Simulation summary

## hexagonal Sn<sub>3</sub>Si<sub>3</sub>P<sub>8</sub> (space group P-6, #174)
GGA-PBEsol results
formation energy: 0.19 eV/atom